Compound	Symmetry	Case	Functional	Remark	Result
InGaZnO4 (indium gallium zinc oxide)	P2/m	vacancy–vacancy defect pair (VO–VIn), with its cations ordered, on the In site with 6 O neighbours at a mean 2.19 Å and the O site with 3 In + 1 Zn neighbours at a mean 2.12 Å, net spin 1 μB at charge 0 and 0 μB at charge -1	HISS	from an extrapolated curve; such barriers missed their lab check, and real ones can be far lower	classical capture barrier from the configuration-coordinate curves (hole capture at charge -1) 0.04 eV
Si + Ga system (two neutral atoms in free space)	-	lowest electronic state found, relative to the separate atoms	scalar-relativistic CCSD(T)	not checked against measurements	interaction energy (0.5 Å apart) 854.0 eV; interaction energy (0.7 Å apart) 284.0 eV; interaction energy (0.8 Å apart) 165.7 eV; interaction energy (0.9 Å apart) 101.3 eV; interaction energy (1 Å apart) 64.86 eV; interaction energy (1.1 Å apart) 42.66 eV
gas-phase reaction ReCp(CO)2(N2) → ReCp(CO)(N2) + CO	-	-	a collision-limit estimate on PBE0-D3(BJ)	not checked against measurements; a ground state's spin is unsure	log10 of an upper bound on the high-pressure rate constant in s⁻¹ (200 °C) -14.3; log10 of an upper bound on the high-pressure rate constant in s⁻¹ (300 °C) -8.6; log10 of an upper bound on the high-pressure rate constant in s⁻¹ (400 °C) -4.6
CH3C(CH2)NC(a) → CH2C(CH2)NC(a) + H(a) on NiSi(111)-Ni/Si	-	-	harmonic transition-state theory on optB88-vdW//rev-vdW-DF2	the same calculation in rev-vdW-DF2 missed its lab check on barriers; the barrier may be far too high, as the path may not begin at the reactant's lowest pose	log10 of the backward rate constant in s⁻¹ (300 °C, per site at unit coverages) 2.9
the gas-phase dissociation MoO2H → Mo(O)H + O	-	-	ωB97M-V//ωB97X-D3(BJ)	not checked against measurements	bond dissociation energy at 0 K 6.28 eV
(001)Si/Al2O3 structure	-	O atom (bonded to 1 Si at 1.68 Å and 2 Al at 1.84 to 2.10 Å; 1.8 Å from the defect's centre; 1.2 Å into the amorphous Al2O3 from the interface) at an O vacancy (charge 0; 0.2 Å into the amorphous Al2O3 from the interface) in a stack	PBEsol ΔSCF on HSE06 geometries	atoms' shifts narrowly missed their lab check; one small model of the interface; includes a wider rearrangement of the stack	core-level O 1s binding-energy shift (relative to the mean line inside the amorphous Al2O3 without the defect) -0.23 eV; initial-state part of the O 1s shift (relative to the mean line inside the amorphous Al2O3 without the defect) 0.64 eV; final-state (screening) part of the O 1s shift (relative to the mean line inside the amorphous Al2O3 without the defect) -0.87 eV
Ru(CH3C(CH)CHC(CH2)CH3) adspecies on (0001)-oriented Ru	-	-	rev-vdW-DF2	-	shortest bond from adsorbate Ru to surface Ru 2.30 Å; shortest bond from adsorbate C to surface Ru 2.05 Å; C-H bond length within the adsorbate 1.15 Å; longest C-C bond length within the adsorbate 1.51 Å; longest Ru-C bond length within the adsorbate 2.44 Å
Zn_Ti in a-TiN	-	mean over sites	RPBE on r2SCAN geometries	not checked against measurements; a learned potential made the glass	substitution energy (against bulk Zn and bulk Ti) 2.96 eV
the reaction SiI3CH2CHCH2* → SiI2CH2CHCH2* + I* on Co/Si-terminated CoSi(100)	-	-	harmonic transition-state theory on r2SCAN+rVV10//rev-vdW-DF2	the same calculation in rev-vdW-DF2 missed its lab check on barriers; the slab's lower magnetic state isn't used	log10 of the forward rate constant in s⁻¹ (200 °C) 9.8; log10 of the forward rate constant in s⁻¹ (300 °C) 10.3; log10 of the forward rate constant in s⁻¹ (400 °C) 10.6; log10 of the reaction probability per collision from the gas (300 °C) 0.0
AlMe3 adsorbed on bare Mo(110)	-	coverage 0.89 per nm², intact	r2SCAN+rVV10	this method missed its lab check; counts from the monomer, though the vapour can be largely dimers; at best metastable, as a reacted form is lower in r2SCAN+rVV10	adsorption energy (negative if bound) -2.15 eV
the gas-phase addition MoOCl3 + CH3OH → Mo(CH3O)(OH)Cl3	-	-	ωB97X-D3(BJ)	-	H-O distance (broken bond, in the product) 3.70 Å; H-O Mayer bond order (broken bond, in the product) 0.00; Mo-O distance (new bond in the product) 1.78 Å; Mo-O Mayer bond order (new bond in the product) 1.14; H-O distance (new bond in the product) 0.97 Å; H-O Mayer bond order (new bond in the product) 0.93
intermediate in the aqueous cleavage of the Zn-O bond of Zn(OH)(H2O)2-OGa(OH)2(H2O) (a cluster model of an oxide of In, Ga, Zn or Sn, such as IGZO or ITO) by H2O2 (keeping its O-O bond)	-	3 further explicit waters, etchant at 1 mol/L, a path on which the metal first binds the new group; at this point: with the bond whole and a new group other than water on the metal	ωB97M-V/SMD//B3LYP-D4	-	Zn-O Wiberg bond order (bond to the leaving group) 0.14; intrinsic atomic orbital charge on the central Zn 1.56 e; intrinsic atomic orbital charge on the leaving O -0.96 e
bare (111)-oriented iridium surface	-	surface Ir atom (bonded to 9 Ir, and to C of the adsorbate; 0.1 Å above the adsorbate-free surface's top heavy atom; one of 2 alike) beside reacted InMe3 (split into CH3In (on Ir) and 2 × CH3 (on Ir)), coverage 0.98 per nm²	PBEsol ΔSCF on r2SCAN+rVV10 geometries	its lab check passed, but had no case like this; other products may be lower	core-level Ir 4f7/2 binding energy (from the Fermi level, calibrated to one measured line) 60.50 eV; core-level Ir 4f7/2 binding-energy shift (relative to the substrate's own line) -0.31 eV
amorphous In-Ga-Zn-O (In:Ga:Zn = 2:1:1)	-	H atom (neighbours Ga at 1.64 Å (which has 4 O), In at 2.34 Å (2 O); nearest O at 2.60 and 2.64 Å) at an O vacancy holding one H (charge -1; as H on metal; the missing O was bonded to 1 In, 1 Ga and 1 Zn; nearest metals In at 2.2 Å, In at 2.6 Å, Ga at 3.3 Å, Zn at 3.6 Å and Ga at 3.8 Å)	HSE06 on r2SCAN geometries	such values missed their lab check, which had only other elements; a learned potential made the glass; it may ionize in a larger cell; metals trap two of the electrons, and in HSE06 such forms are almost never as stable as charge +1; includes a lasting rearrangement of the glass	quadrupole coupling C_Q of ²H 0.061 MHz; field-gradient asymmetry η 0.13
amorphous In-Ga mixed oxide with a molar In-to-Ga ratio of 1:1	-	Ga atom (bonded to 5 O; 3.61 Å from the defect) at an O vacancy holding two H (charge 0; as two H on metals; the missing O was bonded to 1 In and 2 Ga; nearest metals Ga at 1.8 Å, In at 2.1 Å, Ga at 2.9 Å, Ga at 3.0 Å and Ga at 3.3 Å)	LAK on r2SCAN geometries	such values missed their lab check; a learned potential made the glass; includes a lasting rearrangement of the glass	quadrupole coupling C_Q of ⁷¹Ga -10.1 MHz
reaction AlCpCl2* → AlCl2* + (Cp)* on Al-terminated RuAl(100)	-	-	harmonic transition-state theory on r2SCAN+rVV10//rev-vdW-DF2	the same calculation in rev-vdW-DF2 missed its lab check on barriers; the saddle has no imaginary mode on a rigid slab; close to its periodic image, so may depend on the cell's size; the saddle is mainly another motion than the bond's breaking	log10 of the forward rate constant in s⁻¹ (200 °C) 1.8; log10 of the forward rate constant in s⁻¹ (300 °C) 3.5; log10 of the forward rate constant in s⁻¹ (400 °C) 4.7; log10 of the backward rate constant in s⁻¹ (300 °C, per site at unit coverages) 7.1; log10 of the reaction probability per collision from the gas (300 °C) 0.0
quartz (silicon(IV) oxide)	P3_221	N at an interstitial site (N_i), net spin 0 μB at charge +1 and 1 μB at charge 0	DFT-HSE06	-	mass-weighted displacement ΔQ between the charge states (+1/0) 1.83 amu^½ Å; largest displacement of an atom between the charge states (+1/0) 0.18 Å
zinc-blende Si0.5Ge0.5	F-43m	Zr at an interstitial site (Zr_i), an ordered alloy, in the lowest form on its migration path	DFT-HSE06	not checked against measurements	relaxation volume (charge 0) 15.8 Å³
a-HfO2/a-In3GaZn2O8 stack	-	model's 2 O atoms bonded to two Hf and one Ga in the amorphous HfO2 in a stack	PBEsol on HSE06 geometries	atoms' shifts narrowly missed their lab check; one small model of the interface; includes this model's interface dipole	mean initial-state O 1s binding-energy shift (relative to the mean line inside the amorphous In3GaZn2O8) -0.03 eV; lowest initial-state O 1s binding-energy shift (relative to the mean line inside the amorphous In3GaZn2O8) -0.20 eV; highest initial-state O 1s binding-energy shift (relative to the mean line inside the amorphous In3GaZn2O8) 0.14 eV
4H-carborundum	P6_3mc	Au dopant on a Si site (AuSi), 4H polytype, hexagonal (h) Si site, charge -1, 2 unpaired electrons, no free-carrier scattering, averaged over directions	PBEsol (partly with r2SCAN force constants) + T-matrix and Boltzmann transport	the same calculation in r2SCAN missed its lab check on dopants that give free carriers; the defect's scattering is probably a little low; leaves out scattering by the defect's spin or reorientation; rough, as it's largely extrapolated to long waves; from a small supercell, whose images affect the defect strongly; rough, as its distortion may be an artifact of one k-point; the force constants are rough; sensitive to a small gap between the defect's levels	lattice thermal conductivity at 300 K (1e21 defects/cm³) 24.3 W/(m K)
Mg + Ru system (two neutral atoms in free space)	-	lowest electronic state found, spin-unrestricted	scalar-relativistic r2SCAN	-	expectation value of S² (0.5 Å apart) 0.00; expectation value of S² (0.6 Å apart) 0.62; expectation value of S² (0.7 Å apart) 2.19; expectation value of S² (0.8 Å apart) 2.02; expectation value of S² (0.9 Å apart) 0.00; expectation value of S² (1 Å apart) 0.00
Dy2O3 (dysprosium sesquioxide)	Ia-3	N dopant on an O site (NO)	DD-RSH-CAM	-	distance from the N atom to its nearest neighbour, O (charge +3) 1.23 Å; displacement of the N atom from the lattice site (charge +3) 1.16 Å; distance from the N atom to its nearest neighbour, O (charge +2) 1.37 Å; displacement of the N atom from the lattice site (charge +2) 0.97 Å; distance from the N atom to its nearest neighbour, Dy (charge 0) 2.29 Å; displacement of the N atom from the lattice site (charge 0) 0.09 Å
CHC on Co(0001)	-	-	RPBE//rev-vdW-DF2	the same calculation in rev-vdW-DF2 missed its lab check	formation energy (against CH4(g) and H2(g)) 3.20 eV
aqueous transformation of the reactants H2O2 and Y(OH)2(OYF(OH)(H2O))(H2O) into the products YF(OH)(OOH)(H2O) and Y(OH)3(H2O)	-	undissociated molecules at 1 mol/L in pure water, no explicit solvent	ωB97M-V/SMD//B3LYP-D4	checked against only a few measurements	Gibbs energy of reaction at 25 °C 24.6 kJ/mol; electronic energy of reaction 36.3 kJ/mol
electron-impact cracking of FeCl2 gas to FeCl⁺ + Cl + 2e⁻	-	-	B2GP-PLYP-D3(BJ)//ωB97X-D3(BJ)	not checked against measurements	thermochemical threshold energy at 0 K 12.60 eV
gas-phase dissociation Ru(CO)2(PMe3)⁺ → Ru(CO)(PMe3) + CO⁺	-	-	ωB97M-V//ωB97X-D3(BJ)	not checked against measurements; a ground state's spin is unsure	dissociation energy at 0 K 9.92 eV
an O vacancy with added H and F near the interface of amorphous HfO2 on amorphous InGa3Zn2O8	-	0.7 Å into the amorphous InGa3Zn2O8 from interface 1	DFT-r2SCAN	one site in one model; a nearby site is lower; a lower state of another sort isn't counted; a lower structure may be missing; not checked against measurements	passivation reaction energy (negative if exothermic) exchanging atoms with H2 molecules and F2 molecules (Fermi level at mid-gap of amorphous InGa3Zn2O8) -4.19 eV; passivation reaction energy (negative if exothermic) from HF (Fermi level at mid-gap of amorphous InGa3Zn2O8) -1.37 eV
WF6 adsorbed on Ge(100)-(2×1) with one OH and one H per dimer, all OH on the same side of the row	-	coverage 0.78 per nm², intact	HSE06-D3//r2SCAN+rVV10	not checked against measurements	adsorption energy (negative if bound) -0.81 eV
amorphous In-Ga-Zn-O (In:Ga:Zn = 5:1:3)	-	O atom (bonded to 4 In; 3.02 Å from the defect) at interstitial H (charge +1; as a hydroxyl; nearest metals Zn at 2.3 Å, In at 2.6 Å, In at 2.7 Å, In at 2.7 Å and Zn at 3.0 Å)	DFT-r2SCAN	such values missed their lab check; a learned potential made the glass	quadrupole coupling C_Q of ¹⁷O 1.97 MHz; field-gradient asymmetry η 0.82
bare W(110)	-	(cyclopentadienyl)tris(dimethylamido)hafnium adsorbed on a full inhibitor layer of pyrrole (bound by pyrrole → C4H4N* + ½ H2; 4.7 per nm²), less one molecule per cell,, 1.48 nm² cell	rev-vdW-DF2//r2SCAN+rVV10	not checked against measurements	molecular adsorption energy (negative if bound) -0.97 eV
first intermediate in the aqueous cleavage of the Si-Si bond of Si(OH)3-SiH2OH (a cluster model of silicon) by HF2⁻	-	3 further explicit waters, etchant at 1 mol/L, associative path; at this point: adduct	ωB97M-V/SMD//B3LYP-D4	-	Si-Si Wiberg bond order (bond to the leaving group) 0.84; intrinsic atomic orbital charge on the central Si 1.53 e; intrinsic atomic orbital charge on the leaving Si 0.71 e; Si-F Wiberg bond order (new bond) 0.43
gaseous InH(NH3)	-	name: amminehydridoindium	ωB97M-V without VV10//ωB97X-D3(BJ)	not checked against measurements	mean static electronic polarizability 10.5 Å³